First-principles data

unsupported 6-cation-layer (100) slab cleaved from ferroelectric o-ZrO2 (Pca21), P ∥ c, bare 1×2 surface cell (51 Å²), 1 Hf_Zr in the middle of the film | r²SCAN on r²SCAN+rVV10 geometries (remark: not checked against measurements; the doped film is only metastable) | solution energy (taking up monoclinic HfO2 and giving off monoclinic ZrO2): 0.023 eV per Hf | magnitude of the dopant-induced change in the vacuum potential step across the slab: 0.02 eV